First-principles data

cubic Mg3Ge6Sb8 (space group #212); r²SCAN+rVV10; nearest neighbours (Ge–Ge) 2.44 Å; nearest neighbours (Ge–Sb) 2.62 Å; nearest neighbours (Mg–Sb) 2.80 Å